Ti8C3N4 (space group C2/m), spin-orbit: if heavy
functional: phonons alone in r2SCAN, at 300 K
phonon-limited resistivity at 300 K in r2SCAN, with any correction for spin-orbit coupling: 21.31 μΩ cm
mean free path of electrons at 300 K in r2SCAN, with any correction for spin-orbit coupling: 8.5 nm

orthorhombic Sr₃Zn₄ (space group Immm), spin-orbit: if heavy
functional: phonons alone in r2SCAN, at 300 K
phonon-limited resistivity at 300 K in r2SCAN, with any correction for spin-orbit coupling: 42.80 μΩ cm
mean free path of electrons at 300 K in r2SCAN, with any correction for spin-orbit coupling: 4.3 nm